DFT results

At the LAK on r2SCAN geometries level, an O atom (bonded to 3 Ga; 3.00 Å from the defect) at interstitial H (charge -1; as a hydroxyl; nearest metals Ga at 2.4 Å, Ga at 2.6 Å, Ga at 2.8 Å, Ga at 2.9 Å and Ga at 3.1 Å) in a-Ga-Zn-O (cation ratio Ga:Zn = 2:1) (remark: such values missed their lab check; a learned potential made the glass; metals trap two of the electrons) shows a ¹⁷O C_Q of 5.44 MHz.
At the DFT (r2SCAN) level, an O atom (bonded to 2 Ga and 1 Zn; 1.92 Å from the defect) at interstitial H (charge +1; as a hydroxyl; nearest metals Ga at 2.4 Å, Ga at 2.4 Å, Ga at 2.8 Å, Zn at 2.9 Å and Ga at 3.0 Å) in a-Ga-Zn-O (cation ratio Ga:Zn = 5:1) (remark: such values missed their lab check; a learned potential made the glass) shows a ¹⁷O C_Q of 4.78 MHz and a quadrupole asymmetry parameter η of 0.57.